Simulation summary

HISS gives SrMg$_{2}$H$_{6}$ (No. 162) (-0.75% equibiaxial strain in (11-20)) a lowest zone-center optical phonon frequency (negative if imaginary) of 116.1 cm^-1. r²SCAN gives SbAlO$_{3}$ (No. 160) an orientationally averaged electronic relative permittivity ε$_{r}$,∞ of 4.665, a long-wavelength refractive index n$_{∞}$ averaged over polarisation directions of 2.160 and a double refraction (n$_{e}$ − n$_{o}$) of -0.115. GGA-PBEsol predicts that Ag$_{2}$CaGeCl$_{6}$ (No. 146) has a lowest zone-center optical phonon frequency (negative if imaginary) of 38.54 cm^-1, an orientationally averaged electronic relative permittivity ε$_{r}$,∞ of 4.287, a long-wavelength refractive index n$_{∞}$ averaged over polarisation directions of 2.071 and a double refraction (n$_{e}$ − n$_{o}$) of -0.025. M06-2X predicts that GeSi$_{7}$ (No. 25) (uniaxially strained by +3% along [001], zero transverse strain) has a calculated minimum direct band gap of 3.376 eV.